Fe9ReGe8 in P-62m, far pair by HSE06 -> density of states N(E) averaged over approximately EF ± 0.4 eV 0.332 states/eV per atom, spin polarization P close to the Fermi level -1.53 %, total spin magnetic moment of the cell 46.82 Bohr magnetons, highest spin moment of any atom 2.811 Bohr magnetons
AlB2-type niobium diboride by LDA -> density of states N(E) averaged over approximately EF ± 0.4 eV 0.345 states/eV per atom
Rb₂WClBr₅ in I4mm by r2SCAN -> density of states N(E) averaged over approximately EF ± 0.4 eV 0.819 states/eV per atom
La₂Au₇Al₃ in P2/m, neutral V_Au (site 5 of 5), periodic cell with 24 atoms by HSE06 -> density of states N(E) averaged over approximately EF ± 0.4 eV 0.402 states/eV per atom
La₄Bi₂AsN₂ in C2/m by HISS -> density of states N(E) averaged over approximately EF ± 0.4 eV 0.240 states/eV per atom
Hf3Ta4TiSi4 in Amm2 by PBEsol -> density of states N(E) averaged over approximately EF ± 0.4 eV 0.537 states/eV per atom, Voigt–Reuss–Hill shear modulus 125.2 GPa, Young's modulus (Voigt–Reuss–Hill average) 306.0 GPa, highest Gamma-point phonon wavenumber of the calculated cell 414.1 cm^-1, TaTiSi–HfTaSi mixing energy (P4/mbm endmembers as reference) 5.186 meV atom⁻¹, ν_VRH 0.222
La6HfSc2 in Immm by HSE06 -> density of states N(E) averaged over approximately EF ± 0.4 eV 1.132 states/eV per atom
PdCu₇ in Fm-3m, Ag_Pd, 1/4 substitution by HSE06 -> density of states N(E) averaged over approximately EF ± 0.4 eV 0.201 states/eV per atom
Ta3NiS6 in P6322, neutral Ni-on-Ta antisite (site 2 of 2), 40-atom cell by HSE06 -> density of states N(E) averaged over approximately EF ± 0.4 eV 0.221 states/eV per atom, spin polarization P close to the Fermi level 4.44 %, total spin magnetic moment of the cell 6.612 Bohr magnetons, highest spin moment of any atom 1.453 Bohr magnetons
tantalum disilicide in P3₁12, Co_Ta, 1/9 substitution by GAM -> density of states N(E) averaged over approximately EF ± 0.4 eV 0.318 states/eV per atom
Ti7TaC4 in R3m, Nb substituting for Ta, 1 in 4 by r2SCAN -> density of states N(E) averaged over approximately EF ± 0.4 eV 0.541 states/eV per atom
Zr₂VAl₃ in R-3m, Zn_Al, 1/12 substitution by r2SCAN -> density of states N(E) averaged over approximately EF ± 0.4 eV 0.823 states/eV per atom
VW₃N₄ in Pmm2, neutral v_N (next to 2 V and 4 W), periodic cell with 32 atoms by EV93 -> density of states N(E) averaged over approximately EF ± 0.4 eV 0.437 states/eV per atom
β-tungsten, Al_W (12-fold site), 1/32 substitution by PBEsol -> density of states N(E) averaged over approximately EF ± 0.4 eV 0.464 states/eV per atom
TaAu₄ in C2/m, Cr_Ta, 1/6 substitution by HSE06 -> density of states N(E) averaged over approximately EF ± 0.4 eV 0.405 states/eV per atom, spin polarization P close to the Fermi level -5.39 %, total spin magnetic moment of the cell 3.442 Bohr magnetons, highest spin moment of any atom 4.161 Bohr magnetons
ordered YTe₀.₅Se₀.₅ in P6₃/mmc by HSE06 -> density of states N(E) averaged over approximately EF ± 0.4 eV 0.291 states/eV per atom